Simulation summary

Formula	Space group	Case	Functional	Remark	Result
Sr2Pd2Ga	-	film with its surfaces parallel to the (100) planes, ≈10-Å-thick layer with the outermost Sr substituted by Eu, indices in the ordered crystal's lattice basis	DFT-PBEsol	-	spin polarisation near the Fermi level 56.23 %; maximum spin magnetic moment on a single atom 6.852 Bohr magnetons
L12 MnNi3	#221	Mo substitutional on Ni, 1 of 24 replaced	DFT-r2SCAN	doubtful	spin polarisation near the Fermi level -28.94 %; net spin magnetisation per cell 42 Bohr magnetons; maximum spin magnetic moment on a single atom 3.625 Bohr magnetons